Calculated properties

Q: What does ωB97M-V//ωB97X-D3(BJ) give for gaseous FeBr2(CO)2 (name: dibromodicarbonyliron)?
A: The change in the anion's energy on relaxing from the neutral's geometry is -0.57 eV.

Q: What does ωB97M-V//ωB97X-D3(BJ) give for gaseous Co(OMe) (name: methoxocobalt) (remark: a ground state's spin is unsure; spin-contaminated)?
A: The change in the anion's energy on relaxing from the neutral's geometry is -0.08 eV.

Task: estimate the ωB97M-V//ωB97X-D3(BJ) result for gaseous Ge(NMe2) (name: (dimethylamido)germanium) (remark: a ground state's spin is unsure).
Answer: change in the anion's energy on relaxing from the neutral's geometry -0.15 eV

Q: What does ωB97M-V//ωB97X-D3(BJ) give for gaseous W(CO)5(PH3) (name: pentacarbonyl(phosphine)tungsten) (remark: the ion is at best metastable)?
A: The change in the anion's energy on relaxing from the neutral's geometry is -0.15 eV.

Task: estimate the ωB97M-V//ωB97X-D3(BJ) result for gaseous TaBr (name: tantalum monobromide) (remark: a ground state's spin is unsure; not a one-electron transition, so may not be a spectrum's first strong band).
Answer: change in the anion's energy on relaxing from the neutral's geometry -0.17 eV

Task: estimate the ωB97M-V//ωB97X-D3(BJ) result for gaseous ReOF2 (name: difluorooxorhenium) (remark: a ground state's spin is unsure; spin-contaminated).
Answer: change in the anion's energy on relaxing from the neutral's geometry -0.28 eV

Q: What does ωB97M-V//ωB97X-D3(BJ) give for gaseous MoH(CO)5 (name: pentacarbonylhydridomolybdenum)?
A: The change in the anion's energy on relaxing from the neutral's geometry is -0.43 eV.

Task: estimate the ωB97M-V//ωB97X-D3(BJ) result for gaseous RuMe(CO) (name: carbonyl(methyl)ruthenium) (remark: a ground state's spin is unsure).
Answer: change in the anion's energy on relaxing from the neutral's geometry -0.31 eV